Calculated properties

compound, space group, functional, heat of formation [eV per atom]
Hf2GaC, No. 166, RPA@r²SCAN, -0.79